{"compound": "Al5InAs6", "space_group": "Pm", "method": "PBEsol", "V/N [Å³ per atom]": 23.7}
{"compound": "cubic Cs2NaAlF6", "space_group": "Fm-3m", "system": "(110) surface, 12.1 Å film", "method": "HSE06", "theoretical Eg (direct) [eV]": 7.076}
{"compound": "Mn2MgO8", "system": "Re atom occupying a Mn lattice site (ReMn) in a sheet, 1-in-6 replacement", "method": "HISS", "remark": "doubtful", "IP [eV]": 10.17}
{"compound": "AlCoRh2(11-20) surface", "space_group": "P3m1", "system": "6.7 Å thick layer", "method": "HSE06", "work function [eV]": 4.40}